CuAl2-type NiTa2(100) slab (space group I4/mcm), NM calculation
functional: DFT-r2SCAN
surface energy per unit area: 3.03 J/m2

ZnMgTeS(10-10) slab (space group P3m1)
functional: DFT-r2SCAN
surface energy per unit area: 0.40 J/m2

MnZnLa2O6(0001) slab (space group R-3)
functional: DFT-r2SCAN
surface energy per unit area: 1.36 J/m2

C49 TiSi2(130) slab (space group Cmcm)
functional: DFT-r2SCAN
surface energy per unit area: 1.73 J/m2

Sc6CAs2(10-2) slab (space group P2_1/c)
functional: DFT-r2SCAN
surface energy per unit area: 1.27 J/m2

In3Pd5(031) slab (space group Pbam)
functional: DFT-r2SCAN
surface energy per unit area: 1.21 J/m2

Ru3Co(10-11) slab (space group P6_3/mmc), NM calculation
functional: DFT (LDA)
surface energy per unit area: 3.62 J/m2

In4PtSr(112) slab (space group Cmcm)
functional: DFT-r2SCAN
surface energy per unit area: 0.73 J/m2

Sn3PbO8(010) slab (space group Immm)
functional: DFT-r2SCAN
surface energy per unit area: 1.10 J/m2

Al2Ti5C3(01-12) slab (space group R-3m)
functional: DFT-r2SCAN
surface energy per unit area: 2.10 J/m2

olivine Co2SiO4(100) slab
functional: DFT-r2SCAN
surface energy per unit area: 0.88 J/m2

GaHf2(101) slab (space group I4/mcm)
functional: DFT-r2SCAN
surface energy per unit area: 1.99 J/m2

Cd2Au3Ba(301) slab (space group Pnma)
functional: DFT-r2SCAN
surface energy per unit area: 0.67 J/m2

Hf2GaC (space group P63/mmc), (20-21) surface
functional: DFT-r2SCAN
surface energy per unit area: 2.09 J/m2

Sc2SiO5(101) slab (space group P-1)
functional: DFT-r2SCAN
surface energy per unit area: 1.19 J/m2

AlNb5(010) slab (space group Cmmm)
functional: DFT-r2SCAN
surface energy per unit area: 2.05 J/m2

V5Ge3(321) slab (space group I4/mcm)
functional: DFT-r2SCAN
surface energy per unit area: 1.99 J/m2

Zn2Ca(121) slab (space group Imma)
functional: DFT-r2SCAN
surface energy per unit area: 0.89 J/m2

Fe7Ge3 (space group C2/m), (510) surface
functional: DFT-r2SCAN
surface energy per unit area: 1.42 J/m2

SnFeLaSrO6(010) slab (space group Pc)
functional: r2SCAN+U
surface energy per unit area: 1.24 J/m2

L12 Zn3Mn(111) slab
functional: DFT-r2SCAN
surface energy per unit area: 1.09 J/m2

TlICl4(001) slab (space group I4/mcm)
functional: DFT-r2SCAN
surface energy per unit area: 0.05 J/m2

HfAu (space group P4/mmm), (201) surface
functional: DFT-r2SCAN
surface energy per unit area: 1.72 J/m2

palmierite-type V2Ba3O8(11-20) slab
functional: r2SCAN+rVV10
surface energy per unit area: 0.85 J/m2

GaTi2C MAX phase(10-10) slab (space group P6_3/mmc)
functional: DFT-r2SCAN
surface energy per unit area: 2.01 J/m2

Al8CoSc2(112) slab (space group P4/mmm), NM calculation
functional: DFT-r2SCAN
surface energy per unit area: 1.65 J/m2

Fe2CoPt4Cu (space group P4mm), (103) surface
functional: DFT-r2SCAN
surface energy per unit area: 1.94 J/m2

Fe4VTi5(10-11) slab (space group R-3m)
functional: DFT-r2SCAN
surface energy per unit area: 2.42 J/m2

Ag2Mo2O7 (space group P-1), (1-10) surface
functional: DFT-r2SCAN
surface energy per unit area: 0.26 J/m2

In2Te2S(130) slab (space group Cc)
functional: DFT-r2SCAN
surface energy per unit area: 0.37 J/m2

ZnNi3Mg2(10-10) slab (space group P6_3/mmc), NM calculation
functional: DFT-r2SCAN
surface energy per unit area: 1.59 J/m2

LaRhIn5 (space group P4/mmm), (001) surface
functional: DFT-r2SCAN
surface energy per unit area: 0.86 J/m2